HSEsol gives Mg₁₃Cd₇Zn₁₄GeSe₃₅ (space group #1) an average volume per atom of 24.9 Å³ per atom.
r2SCAN meta-GGA gives YNb2Pd9 (space group I4/mmm) a modulus of rigidity of 74 GPa and an elastic modulus (E) of 196 GPa.